| Crystal | Space group | Case | Method | Remark | Principal ¹³⁹La hyperfine value (smallest in size) [MHz] | Principal ¹³⁹La hyperfine value (middle in size) [MHz] | Principal ¹³⁹La hyperfine value (largest in size) [MHz] |
|---|---|---|---|---|---|---|---|
| hexagonal La2O3 | P-3m1 | Zr on La's site next to a vacancy of O, charge +2, spin 1/2, on the O site with 4 La at a mean 2.39 Å, about C3v symmetry, nucleus: La with 7 O at 2.35 to 2.93 Å, 3.82 Å from the atom with the most spin, mean of 6 alike | HSE | hardly checked against measurements for such a metal; the orbital term is left out, and may be large; the isotropic part lacks core polarization | 10.2 | 10.4 | 11.1 |